Computed values

PET-OMat-S (machine-learned potential) gives V2CoBa3O9 (P-3m1) a volume per atom of 13.0 Å³/atom. r²SCAN+D3(BJ) gives C13H10N4Te5 (C2) (+1.5% biaxial strain in the (010) plane) a volume per atom of 15.0 Å³/atom. GW (G₀W₀@HSE06) gives MgSnPbTe3 (Imm2) (biaxially strained by +1% in the (100) plane) a theoretical band-gap energy of 0.50 eV. PBEsol+DMFT predicts that BeCo2Si (P4/mmm) has a long-time d-shell moment in the paramagnet (maximum over sites) of 0.108 μ_B, a largest instantaneous d-electron local moment of 1.291 μ_B and a quasiparticle mass enhancement of 1.335. HSE06 predicts that AlGa2N2As (P3m1) has a theoretical band-gap energy of 0.00 eV. rVV10 predicts that ordered Hf0.5Zr0.5Se1.75Te0.25 (Cm) (pressure: 6 GPa) has a volume per atom of 23.6 Å³/atom. HSE06 gives Zn4S2SeTe (Pm) (-1.6% biaxial strain in the (001) plane) a longest Se bond length in the first coordination shell of 2.476 Å and an out-of-plane strain normal to (001) of 1.315 %. HSE06 predicts that Zr3GeO8 (I-42m) has a unit-cell edge length a of 5.003 Å, a lattice constant c of 10.46 Å, a ρ_calc of 6.019 g/cc, a mean nearest-neighbour distance of 1.940 Å, a smallest first-neighbour distance of germanium of 1.772 Å and a longest Ge bond length in the first coordination shell of 1.772 Å. As measured, it has a = 5.005, c = 10.55 Å (neutron diffraction). PBEsol predicts that ZrCu2Cs2Te4 (P1) has a volume per atom of 33.7 Å³/atom. SevenNet-l3i5 (machine-learned potential) predicts that WCs2Br4I2 (I4/mmm) has a Hill-averaged shear modulus G_H of 3.29 GPa, an E_Hill of 8.70 GPa, a stiffness matrix element C11 of 12.84 GPa, a stiffness matrix element C12 of 5.24 GPa, a stiffness matrix element C13 of 6.67 GPa and a stiffness matrix element C33 of 10.72 GPa. r2SCAN gives TaLiSe3 (R3c) a volume per atom of 22.1 Å³/atom. HSE06 predicts that Co3Pt2Mn (C2/m) (remark: doubtful: the cell isn't fully relaxed) has a volume per atom of 14.0 Å³/atom. r²SCAN+D3(BJ) gives CuNCO (P21/m) (biaxially strained by -0.75% in the (001) plane) a theoretical lowest direct band-gap energy E_dir of 3.103 eV. HSE06+D3 predicts that ordered AlSe0.5S0.5 (Cm) has a theoretical lowest direct band-gap energy E_dir of 3.208 eV, a Hill-averaged shear modulus G_H of 11.69 GPa, an E_Hill of 29.06 GPa and a ν_VRH of 0.243. r2SCAN predicts that PdPt2Fe2Mn (P4/mmm) has an average DOS within approximately ±0.2 eV of the Fermi level of 0.611 states/eV per atom, a spin polarization around the Fermi energy of -54.22 % and a highest spin moment of any atom of 4.000 μ_B. HSE12s predicts that CrRuLaSi2 (I-4m2) has a net magnetic moment μ of 0.55 μB per atom. BEEF-vdW gives AlNiCo2 (Fm-3m) (-1.6% uniaxial deformation along [111]) a volume per atom of 11.3 Å³/atom. PBEsol predicts that In4CuNi2 (R-3m) (lattice fixed to that of Ni2CuSn4) has an average DOS within approximately ±0.2 eV of the Fermi level of 0.519 states/eV per atom, a Hill-averaged shear modulus G_H of 25.24 GPa, an E_Hill of 69.37 GPa, a stiffness matrix element C11 of 117.9 GPa, a stiffness matrix element C12 of 80.24 GPa and a stiffness matrix element C13 of 79.51 GPa. vdW-DF-cx gives strontium nickel tungstate (Sr2NiWO6) (I4/m) (+2% uniaxial deformation along [001]) a net magnetic moment μ of 0.20 μB per atom. r²SCAN+rVV10 gives MnGeTe4 (C2/m) a K_0 of 44 GPa. PBEsol gives GdRhGa (P-62m) an average DOS within approximately ±0.2 eV of the Fermi level of 0.663 states/eV per atom, a spin polarization around the Fermi energy of -6.31 % and a highest spin moment of any atom of 6.802 μ_B. PBEsol gives Mn4WCr3Mo4Si4 (P-43m) an average DOS within approximately ±0.4 eV of the Fermi level of 0.933 states/eV per atom. PBEsol+DMFT predicts that NiCo3 (P63/mmc) has a long-time d-shell moment in the paramagnet (maximum over sites) of 0.847 μ_B, a largest instantaneous d-electron local moment of 1.624 μ_B and a quasiparticle mass enhancement of 2.336. vdW-DF-C09 gives Ni2CoFe (Pmm2) (sheared by +2.25% between the [001] and [100] axes) an average DOS within approximately ±0.2 eV of the Fermi level of 0.738 states/eV per atom, a spin polarization around the Fermi energy of -53.01 % and a highest spin moment of any atom of 2.654 μ_B.